{"formula": "clean (0001) face of Al2O3 in the alpha phase", "case": "surface Al atom (bonded to 3 O, and to F of the adsorbate; 0.2 Å above the adsorbate-free surface's top heavy atom) beside intact adsorbed octafluorocyclobutane, surface concentration Γ = 0.73 nm⁻²", "xc": "HSE06 ΔSCF on r2SCAN+rVV10 geometries", "remark": "its lab check passed, but had no case like this; its calibration, in a metal, may not carry over", "core-level Al 2p3/2 binding energy (from the vacuum level of the adsorbate-free surface, calibrated to one measured line) [eV]": 79.04}